DFT results

Task: estimate the r²SCAN result for ZnCu2RuSc4 (No. 166).
Answer: Bader volume averaged over Sc sites 11.3 Å^3, Bader volume averaged over Ru sites 26.9 Å^3, Bader volume averaged over Cu sites 21.1 Å^3 and Bader volume averaged over Zn sites 23.1 Å^3

Q: What does r²SCAN give for GaVIr2 (No. 139)?
A: The Bader volume averaged over Ir sites is 18.0 Å^3, the Bader volume averaged over V sites is 8.8 Å^3 and the Bader volume averaged over Ga sites is 10.5 Å^3.

Q: What does r²SCAN give for Ag7Zn2Ga2 (Imm2)?
A: The Bader volume averaged over Ag sites is 18.1 Å^3, the Bader volume averaged over Zn sites is 13.5 Å^3 and the Bader volume averaged over Ga sites is 14.8 Å^3.

Q: What does r²SCAN give for InCu3La2Ge4 (No. 115)?
A: The Bader volume averaged over La sites is 22.1 Å^3, the Bader volume averaged over Cu sites is 15.2 Å^3, the Bader volume averaged over In sites is 20.2 Å^3 and the Bader volume averaged over Ge sites is 21.0 Å^3.

Q: What does r2SCAN+rVV10 give for InLiCsBr3 (No. 11)?
A: The Bader volume averaged over Cs sites is 38.4 Å^3, the Bader volume averaged over Li sites is 3.9 Å^3, the Bader volume averaged over In sites is 33.7 Å^3 and the Bader volume averaged over Br sites is 42.5 Å^3.

Q: What does r²SCAN give for FeVGe (No. 12)?
A: The Bader volume averaged over V sites is 10.5 Å^3, the Bader volume averaged over Fe sites is 12.1 Å^3 and the Bader volume averaged over Ge sites is 16.2 Å^3.

Task: estimate the r2SCAN+rVV10 result for ScAg2NaBr6 (No. 146).
Answer: Bader volume averaged over Na sites 9.3 Å^3, Bader volume averaged over Ag sites 20.5 Å^3, Bader volume averaged over Sc sites 10.4 Å^3 and Bader volume averaged over Br sites 35.2 Å^3

Q: What does r²SCAN give for Ho4Si2O7S3 (No. 141)?
A: The Bader volume averaged over Ho sites is 13.6 Å^3, the Bader volume averaged over Si sites is 2.7 Å^3, the Bader volume averaged over O sites is 12.9 Å^3 and the Bader volume averaged over S sites is 25.9 Å^3.